First-principles data

InGaZnO4 quenched into the amorphous state at 3 K ps⁻¹, O atom (bonded to 1 In, 1 Ga and 1 Zn; 3.33 Å from the defect) at an O vacancy holding one H (charge -1; as H on metal; the missing O was bonded to 2 In and 1 Zn; nearest metals Zn at 1.4 Å, Ga at 1.5 Å, In at 2.4 Å, Zn at 2.9 Å and Zn at 3.5 Å) | r²SCAN (remark: such values missed their lab check; a learned potential made the glass; metals trap two of the electrons, and in HSE06 such forms are almost never as stable as charge +1) | nuclear quadrupole coupling constant C_Q of ¹⁷O 5.19 MHz | quadrupolar asymmetry 0.51